r2SCAN+rVV10 gives a surface Hf atom (bonded to 6 O, and to Cl of the adsorbate; 3.1 Å below the adsorbate-free surface's top heavy atom) beside the adsorbed product of the step O-H* + ZrCl4 → O-ZrCl3* + HCl on amorphous HfO2 with 6.7 OH per nm² (coverage 0.84 per nm²) (remark: one small patch, and a learned potential made the glass; the product may have lower forms) a minimum Hf–O bond length of 2.04 Å, a longest Hf–O bond length of 2.23 Å and a r(Hf_surf–Cl_ads) of 2.86 Å.